## zinc-blende cadmium telluride, silver-on-cadmium substitution adjacent to an indium-on-cadmium substitution (Ag_Cd–In_Cd), charge 0, atom: Te with 1 In at 2.80 Å, 1 Ag at 2.82 Å and 2 Cd at 2.85 to 2.86 Å, 2.8 Å from the defect
HSE06 ΔSCF on r2SCAN geometries results
remark: such values missed their lab check, which had only other elements
Te 3d core-level shift relative to the perfect crystal: 0.13 eV